First-principles data

[HISS] complex of one oxygen vacancy and 2 hydrogen atoms near the a-Al2O3/a-SiO2 interface, within non-crystalline SiO2, 0.5 Å from interface no. 1 (remark: one site in one model; one charge is only metastable; includes a wider rearrangement of the stack; the same calculation in HSE06 missed its lab check): 0/-1 trap level above the valence band edge of amorphous Al2O3 = 6.59 eV
[HISS] an As vacancy with added H near the interface of Al2O3 on cation-terminated In0.5Ga0.5As(001), 4.9 Å into the In0.5Ga0.5As from interface 1, the upper cation-terminated (001) face of In0.5Ga0.5As against Al2O3 (remark: one site in one model; includes a wider rearrangement of the stack; not checked against measurements): defect passivation energy with a reservoir of H2 molecules and a mid-gap Fermi level in In0.5Ga0.5As (negative for an exothermic reaction) = -0.21 eV
[HSE06 (relaxed in HSE06)] hydrogen interstitial (H_i) in amorphous In-Hf oxide with In:Hf = 5:1, averaged over samples, Fermi level at EC, chemical potential from ½H2 (remark: a learned potential made the glass; the activation energy is too high, to judge by measurements on In-Ga-Zn oxides): E_f + Em (lowest formation energy, long-range migration barrier), q = +1 = 0.30 eV
[r²SCAN] zinc-blende GaAs (F-43m), O on As's site next to O on As's site, charge +2, C2v symmetry, local vibrational mode: the 3rd highest of 6, shared by the defect's O and O: ¹⁶O → ¹⁸O isotope shift of the harmonic frequency (both defect O atoms substituted) = -20.9 1/cm
[PBEsol] bare Mo(110), band of the bend of CH bonded to two C and two Mo (mixed with the C-C stretch of CH bonded to two C and Mo; skeletal bend at CH bonded to two C and two Mo; the 2nd highest in wavenumber of 3 such; one mode per cell) at the reacting site after the step aniline → NHPh* + H* (aniline dissociates at a bond to H), 1.1 nm² cell (remark: such values missed their lab check in r2SCAN+rVV10; the product may have lower forms): vibrational frequency in the harmonic approximation = 874 1/cm
[HSE06] Ge-I, carbon-vacancy complex, at the measured lattice, charge -1, spin 1/2, about Cs symmetry, nucleus: Ge with 4 Ge at 2.45 Å, 6.42 Å from the atom with the most spin, mean of 2 alike (remark: sensitive to the k-mesh): net unpaired spin inside the atomic Voronoi polyhedron = 0.008 electrons, atomic s spin population ρs (PAW sphere) = 0.001 electrons, p-orbital spin population in the atom's PAW sphere = 0.005 electrons
[PBEsol ΔSCF on r2SCAN geometries] β-Ga2O3 (C2/m), N on O's site next to Zr on Ga's site, charge 0, on the O site with 4 Ga at 1.87 to 2.07 Å and the Ga site with 6 O at 1.94 to 2.07 Å, atom: N with 3 Ga at 1.86 to 2.00 Å and 1 Zr at 2.11 Å, part of the defect (remark: such values missed their lab check): N 1s binding energy minus that of nitrogen substituting for oxygen in charge state -1 = 0.35 eV
[r2SCAN on HSE06 geometries] monoclinic ZrO2 (No. 14), pair made of a nitrogen-for-oxygen substitution and fluorine at an interstitial site, charge -1, spin 1/2, on the O site with 3 Zr at a mean 2.09 Å, about C1 symmetry, nucleus: F with 1 N at 2.16 Å, 3 Zr at 2.23 to 2.54 Å and 3 O at 2.36 to 2.47 Å, part of the defect, 2.16 Å from the atom with the most spin (remark: this charge is never the stable one): net unpaired spin inside the atomic Voronoi polyhedron = 0.083 electrons
[r²SCAN] zinc-blende GaP, rhodium-for-gallium substitution, spin magnetic moments of 2 and 3 μB in charge states 0 and -1, respectively, metastable in charge state 0 (remark: such barriers missed their lab check, and real ones can be far lower): classical barrier to electron trapping by the defect in charge state 0, from configuration-coordinate curves = 1.43 eV, ΔEb for e⁻ capture (Marcus), initial charge state 0 = 1.45 eV, hole capture barrier from Marcus theory (initial charge state -1) = 0.67 eV
[r²SCAN] 2H-MoS2 (No. 194), pair made of a carbon-for-sulfur substitution and a sulfur vacancy, 2H polytype, at the measured lattice, charge -1, Cs but nearly C3v symmetry, local vibrational mode: the 2nd highest of 3: fraction of the mode's kinetic energy localized on the defect's C atom = 0.93, kinetic energy fraction of the mode localized on a Mo neighbor at 1.96 Å from the defect C = 0.05, angle of the mode eigenvector to the crystallographic c axis at the defect's carbon atom = 87 degrees
[optB88-vdW//rev-vdW-DF2] RuH2(PF3)4(ads) on H-precovered Ru(0001) with an H areal density of 10.1 × 10^14 cm⁻², surface cell area 1.59 nm² (remark: the same calculation in rev-vdW-DF2 missed its lab check on clean surfaces; an adsorbed state may be short-lived; it may split as it lands; the search may have missed a lower arrangement of the layer; it binds differently on the clean surface): ΔΔE_ads vs. clean surface (positive = weaker binding) = 0.10 eV
[RPBE] Mg transport along the Σ9 (221) symmetric [1-10]-tilt grain boundary in face-centered cubic Al (remark: the same calculation in r2SCAN missed its lab check; may depend on the cell's width): migration energy of the Mg–vacancy pair on Al sites along [1-10] = 0.58 eV